Simulation summary

We ran PBE on a neutral Si monovacancy (site 1 of 2) in ordered Ge<sub>0.5</sub>Si<sub>2.5</sub>N<sub>4</sub> [I-4] (supercell of 28 atoms) and found that its net spin magnetisation per cell is 4 Bohr magnetons and its highest spin magnetic moment among all atomic sites is 0.480 Bohr magnetons.

When the (110) surface of MnFeB8 [P2/m] (5.0 Å film) is calculated with LDA, the E<sub>vac</sub> − E<sub>F</sub> is 5.35 eV.

When MoGeSi [I4mm] is calculated with PBE, the heat of formation is -0.29 eV per atom.

We ran MS2 on a neutral Al-on-Ru antisite in CsCl-type ruthenium aluminide (supercell of 32 atoms) and found that its average DOS within approximately ±0.4 eV of the Fermi level is 0.585 states/eV per atom.

We ran PBEsol on a Ta-for-Th substitution in ThCr<sub>2</sub>Si<sub>2</sub> [I4/mmm] (1 out of 5) and found that its lattice constant a is 3.915 angstrom, its unit-cell parameter c is 10.45 angstrom, its mean dopant–neighbour distance over the 16 closest atoms is 3.114 angstrom and its volume change per atom is -4.539 %.

We ran LDA on Y2Sc4AlInN8 [P-1] (remark: doubtful: it includes the strain energy of another functional's geometry) and found that its heat of formation is -1.75 eV per atom.

We ran PBE on a (10-10) slab of MoRe [R-3m] (6.4 Å thin film) and found that its surface formation energy is 2.91 J m⁻².

We ran MACE-MPA-0 (machine-learned potential) on the (10-10) surface of PdTe2 [P-3m1] (14.0 Å film) and found that its surface formation energy is 0.29 J m⁻².

When a neutral Co monovacancy in CoPd [R-3m] (supercell of 32 atoms) is calculated with PBE, the mean outward NN displacement Δr around the defect is 0.018 angstrom and the largest atomic shift in the host crystal is 0.090 angstrom.

When an atomically thin sheet of Sn<sub>2</sub>BiNbO<sub>6</sub> [R3] (layer count 2) is calculated with rev-vdW-DF2, the cleaving energy is 0.21 J m⁻².

We ran PET-OMAD-S (machine-learned potential) on a neutral W monovacancy in W<sub>2</sub>MoGe<sub>2</sub>Si<sub>4</sub> [Imm2] (supercell size: 27 atoms, reference: pure elements) and found that its formation energy E<sub>f</sub> is 2.88 eV.

We ran PBE+D3(BJ) on a sheet of HfSnS4 [C2/m] (2 layers) and found that its ionization potential (IP) is 6.51 eV.

We ran PBE on a (100) slab of GeSc<sub>2</sub>Te<sub>4</sub> [I-4m2] (5.9 Å thin film) and found that its surface formation energy is 0.15 J m⁻².

When a (11-20) slab of delta-tungsten mononitride (8.5 Å thin film) is calculated with PBEsol, the average nearest-neighbor distance ⟨d<sub>NN</sub>⟩ is 2.122 angstrom, the slab thickness between the outermost nuclei is 6.989 angstrom and the shortest nearest-neighbor distance is 2.084 angstrom.

When the (101) surface of FeCu4Al5 [P4/mmm] (8.6 Å film) is calculated with r2SCAN (remark: doubtful: it includes the strain energy of another functional's geometry), the surface formation energy is 1.84 J m⁻².

When a neutral Co-on-Si antisite (next to 2 Co and 2 Ni) in Co<sub>3</sub>NiSi<sub>8</sub> [Cmmm] (supercell size: 24 atoms, reference: pure elements) is calculated with MACE-MPA-0 (machine-learned potential), the formation energy E<sub>f</sub> is 0.78 eV.

When a (100) slab of titania(B) [C2/m] (11.5 Å thin film) is calculated with LDA, the electron affinity (EA) is 5.00 eV. In experiments on TiO2 (phase not stated), the electron affinity is 4.1 eV.

When ScSb<sub>3</sub>Se<sub>2</sub>Te<sub>4</sub> [Pm] is calculated with r2SCAN+rVV10 (remark: doubtful: it includes the strain energy of another functional's geometry), the heat of formation is -0.55 eV per atom.

We ran PBE+D3(BJ) on ordered SiSe<sub>1.5</sub>S<sub>0.5</sub> [Cm] and found that its volume per atom is 26.2 Å³/atom.

When an atomically thin sheet of Hf<sub>2</sub>TiS<sub>6</sub> [C2/m] (1 monolayer) is calculated with PBE, the conduction-band effective mass is 0.49 m0.

When LiSr<sub>2</sub>CoN<sub>2</sub> [P4<sub>2</sub>/mnm] is calculated with PBE, the highest spin magnetic moment among all atomic sites is 1.478 Bohr magnetons.

We ran LDA on a (010) slab of Ga<sub>3</sub>AlN<sub>3</sub>P [Cm] (5.0 Å thin film) (remark: doubtful: it includes the strain energy of another functional's geometry) and found that its surface formation energy is 1.28 J m⁻².

We ran PBE+D3 on a (10-10) slab of wurtzite cadmium telluride (12.1 Å thin film) (remark: doubtful: it includes the strain energy of another functional's geometry) and found that its surface formation energy is 0.37 J m⁻².

When GaBN<sub>2</sub> [P3m1] is calculated with PET-OMat-S (machine-learned potential), the volume per atom is 8.8 Å³/atom.